{"formula": "parallel bilayer of SnS2 on HfS2 with its upper layer shifted 5/12 of the cell's long diagonal from AbC CaB stacking", "case": "sites lettered from the bottom, anions in capitals, strained to a common lattice, AbC AbC is at 1/3", "xc": "r2SCAN+rVV10", "remark": "not checked against measurements", "ΔE_stack vs. AbC AbC [meV per unit cell]": 9.59, "distance from the top atomic plane of the lower layer to the bottom atomic plane of the upper layer [Å]": 3.113, "electrostatic potential of the top vacuum region relative to the bottom one [mV]": -7.3}
{"formula": "monolayer of PtSe2 stacked on an identically oriented HfSe2 monolayer in the AbC BcA arrangement", "case": "atomic planes listed from the bottom, A/B/C for anions, layers strained to share one in-plane unit cell", "xc": "r2SCAN+rVV10", "remark": "not checked against measurements", "ΔE_stack vs. AbC AbC [meV per unit cell]": 18.61, "distance from the top atomic plane of the lower layer to the bottom atomic plane of the upper layer [Å]": 3.201, "electrostatic potential of the top vacuum region relative to the bottom one [mV]": -33.3, "rigid-layer shear mode frequency [cm-1]": 11.0, "rigid-layer breathing mode frequency [cm-1]": 25.6, "sheet density of electrons donated by the lower layer to the upper layer [×10¹² cm⁻²]": 1.30}
{"formula": "parallel bilayer of PtS2 midway between AbC AbC and AbC BcA stacking", "case": "sites labeled bottom to top, uppercase for anions and lowercase for cations", "xc": "rev-vdW-DF2", "remark": "not checked against measurements; sensitive to the choice of valence shells", "ΔE_stack vs. AbC AbC [meV per unit cell]": 53.67, "distance from the top atomic plane of the lower layer to the bottom atomic plane of the upper layer [Å]": 2.984}
{"formula": "parallel bilayer of ZrSe2 in AbC CaB stacking", "case": "sites labeled bottom to top, uppercase for anions and lowercase for cations", "xc": "DFT-LDA", "remark": "not checked against measurements; rough, as the gap is nearly or fully closed", "ΔE_stack vs. AbC AbC [meV per unit cell]": 93.46, "distance from the top atomic plane of the lower layer to the bottom atomic plane of the upper layer [Å]": 3.426}
{"formula": "a parallel bilayer of SnSe2 midway between AbC AbC and AbC BcA stacking", "case": "sites lettered from the bottom, anions in capitals", "xc": "HSE06-D3(BJ) on r2SCAN+rVV10 geometries", "remark": "not checked against measurements; sensitive to the layer spacing, which this method didn't relax", "ΔE_stack vs. AbC AbC [meV per unit cell]": 42.22}
{"formula": "parallel bilayer of PtSe2 on ZrS2 in AbC CaB stacking", "case": "atomic planes listed from the bottom, A/B/C for anions, layers strained to share one in-plane unit cell", "xc": "r2SCAN+rVV10", "remark": "not checked against measurements", "ΔE_stack vs. AbC AbC [meV per unit cell]": 84.09, "distance from the top atomic plane of the lower layer to the bottom atomic plane of the upper layer [Å]": 3.673, "electrostatic potential of the top vacuum region relative to the bottom one [mV]": 126.1}
{"formula": "parallel bilayer of PtSe2 on HfS2 midway between AbC AbC and AbC BcA stacking", "case": "atomic planes listed from the bottom, A/B/C for anions, layers strained to share one in-plane unit cell", "xc": "r2SCAN+rVV10", "remark": "not checked against measurements", "ΔE_stack vs. AbC AbC [meV per unit cell]": 20.58, "distance from the top atomic plane of the lower layer to the bottom atomic plane of the upper layer [Å]": 3.215, "electrostatic potential of the top vacuum region relative to the bottom one [mV]": 5.7}
{"formula": "a parallel bilayer of HfS2 with its upper layer shifted 5/6 of the cell's long diagonal from AbC CaB stacking", "case": "sites lettered from the bottom, anions in capitals, AbC AbC is at 1/3", "xc": "r2SCAN+rVV10", "remark": "not checked against measurements", "ΔE_stack vs. AbC AbC [meV per unit cell]": 49.58, "distance from the top atomic plane of the lower layer to the bottom atomic plane of the upper layer [Å]": 3.381}
{"formula": "parallel bilayer of HfSe2 on ZrSe2 with its upper layer shifted 5/6 of the cell's long diagonal from AbC CaB stacking", "case": "sites lettered from the bottom, anions in capitals, strained to a common lattice, AbC AbC is at 1/3", "xc": "r2SCAN+rVV10", "remark": "not checked against measurements", "ΔE_stack vs. AbC AbC [meV per unit cell]": 58.04, "distance from the top atomic plane of the lower layer to the bottom atomic plane of the upper layer [Å]": 3.495, "electrostatic potential of the top vacuum region relative to the bottom one [mV]": 31.8}
{"formula": "a parallel bilayer of SnS2 on ZrS2 midway between AbC AbC and AbC BcA stacking", "case": "sites lettered from the bottom, anions in capitals, strained to a common lattice", "xc": "r2SCAN+rVV10", "remark": "not checked against measurements", "ΔE_stack vs. AbC AbC [meV per unit cell]": 20.33, "distance from the top atomic plane of the lower layer to the bottom atomic plane of the upper layer [Å]": 3.164, "electrostatic potential of the top vacuum region relative to the bottom one [mV]": 8.1}
{"formula": "a parallel bilayer of HfS2 on ZrS2 midway between AbC AbC and AbC BcA stacking", "case": "sites lettered from the bottom, anions in capitals, strained to a common lattice", "xc": "rev-vdW-DF2", "remark": "not checked against measurements; sensitive to the choice of valence shells", "ΔE_stack vs. AbC AbC [meV per unit cell]": 26.96, "distance from the top atomic plane of the lower layer to the bottom atomic plane of the upper layer [Å]": 3.086}
{"formula": "monolayer of SnSe2 stacked on an identically oriented HfSe2 monolayer in the AbC BcA arrangement", "case": "atomic planes listed from the bottom, A/B/C for anions, layers strained to share one in-plane unit cell", "xc": "r2SCAN+rVV10", "remark": "not checked against measurements", "ΔE_stack vs. AbC AbC [meV per unit cell]": 13.97, "distance from the top atomic plane of the lower layer to the bottom atomic plane of the upper layer [Å]": 3.221, "electrostatic potential of the top vacuum region relative to the bottom one [mV]": -73.4, "rigid-layer shear mode frequency [cm-1]": 11.3, "rigid-layer breathing mode frequency [cm-1]": 26.2, "sheet density of electrons donated by the lower layer to the upper layer [×10¹² cm⁻²]": 2.19}
{"formula": "parallel bilayer of SnS2 in AbC CaB stacking", "case": "sites labeled bottom to top, uppercase for anions and lowercase for cations", "xc": "optB86b-vdW", "remark": "not checked against measurements; sensitive to the choice of valence shells", "ΔE_stack vs. AbC AbC [meV per unit cell]": 83.51, "distance from the top atomic plane of the lower layer to the bottom atomic plane of the upper layer [Å]": 3.673}
{"formula": "parallel bilayer of PtSe2 with its upper layer shifted 5/6 of the cell's long diagonal from AbC CaB stacking", "case": "sites lettered from the bottom, anions in capitals, AbC AbC is at 1/3", "xc": "r2SCAN+rVV10", "remark": "not checked against measurements", "ΔE_stack vs. AbC AbC [meV per unit cell]": 70.58, "distance from the top atomic plane of the lower layer to the bottom atomic plane of the upper layer [Å]": 3.506}